First-principles data

r2SCAN run on zinc-blende ZnS (F-43m), Rh on Zn's site (remark: the spin is unsure) finished: on-site magnetic moment of Rh in the 0 charge state, integrated over the PAW sphere = 1.90 μ_B, on-site magnetic moment of Rh in the -1 charge state, integrated over the PAW sphere = 1.42 μ_B